Computed values

compound	space group	theory	volume [Å³ per atom]
monoclinic S3SeSn2	Cm, no. 8	rev-vdW-DF2	23.9